Simulation summary

Within r2SCAN+rVV10, a 4-atom Ru nanocluster on β-Si$_3$N$_4$(10-10) whose surface holds 4.5 NH$_2$ and 4.5 NH per nm² (most stable three-dimensional or standing geometry) (remark: may include a change of the surface itself) is found to have a d$_{min}$(Ru-Ru) in the cluster of 2.22 Å, a shortest adsorbate–N(surface) distance of 2.17 Å, a total Bader charge of the cluster of -0.11 e, a net spin magnetisation of the cluster by Hirshfeld partitioning of 0.2 Bohr magnetons and a cluster/support interaction energy with the isolated cluster kept at its adsorbed geometry (positive for attraction) of 3.95 eV.